{"formula": "YNb₂Ga₂", "sg": "I4/mmm", "xc": "r2SCAN", "ε_2 at 0.5 eV excluding the intraband (Drude) term": 34, "ε_2 at 0.75 eV excluding the intraband (Drude) term": 21, "ε_2 at 1 eV excluding the intraband (Drude) term": 18, "ε_2 at 1.25 eV excluding the intraband (Drude) term": 20, "ε_2 at 1.5 eV excluding the intraband (Drude) term": 14, "ε_2 at 2 eV excluding the intraband (Drude) term": 15}
{"formula": "Y₂ScRu₅B₂", "sg": "P4/mbm", "xc": "r2SCAN", "ε_2 at 0.5 eV excluding the intraband (Drude) term": 133, "ε_2 at 0.75 eV excluding the intraband (Drude) term": 66, "ε_2 at 1 eV excluding the intraband (Drude) term": 35, "ε_2 at 1.25 eV excluding the intraband (Drude) term": 22, "ε_2 at 1.5 eV excluding the intraband (Drude) term": 18, "ε_2 at 2 eV excluding the intraband (Drude) term": 11}
{"formula": "Hf₃TaN₂", "sg": "Cmcm", "xc": "r2SCAN", "ε_2 at 0.5 eV excluding the intraband (Drude) term": 35, "ε_2 at 0.75 eV excluding the intraband (Drude) term": 26, "ε_2 at 1 eV excluding the intraband (Drude) term": 24, "ε_2 at 1.25 eV excluding the intraband (Drude) term": 17, "ε_2 at 1.5 eV excluding the intraband (Drude) term": 15, "ε_2 at 2 eV excluding the intraband (Drude) term": 13}
{"formula": "TaVMo₆", "sg": "P4/mmm", "xc": "r2SCAN", "ε_2 at 3 eV excluding the intraband (Drude) term": 21, "ε_2 at 5 eV excluding the intraband (Drude) term": 18}